Calculated properties

ScBS3 (I-4m2), (100) surface, 3.4 Å film
functional: MACE-MPA-0 (machine-learned potential)
surface energy: 0.39 J/m2

anatase-type ZrO2(001) (I41/amd), 10.7 Å thick layer
functional: GGA-PBE
ionization potential: 5.93 eV